Calculated properties

We ran r2SCAN+U+rVV10 on F$_6$HfMn in Fm$\bar{3}$m and found that its density is 4.18 g/cm³ and its energy above competing phases is 35 meV/atom. Measurements on it find a density of 4.25 g/cm³ (X-ray density, X-ray powder diffraction).

When GdBi2O4I in P4/mmm is calculated with r2SCAN+rVV10, the net moment is 0.00 μB/atom.